[transition-state theory on optB88-vdW//r2SCAN+rVV10] amorphous SiO2 film surface with an areal OH density of 4.1/nm², reaction O-H* + Ru(EtCp)(dmpd) → O-Ru(EtCp)* + Hdmpd (Ru(EtCp)(dmpd) = (2,4-dimethylpentadienyl)(ethylcyclopentadienyl)ruthenium), 1.45 nm² surface unit cell, gas-phase pressure of 10 Pa (remark: not checked against measurements; one patch of a glass that a learned potential made; the slab has a lower form): Arrhenius activation energy for desorption of the gaseous product at 250 °C = 1.76 eV, log10 k_des (k_des in s⁻¹) for the gaseous product at 250 °C = 2.7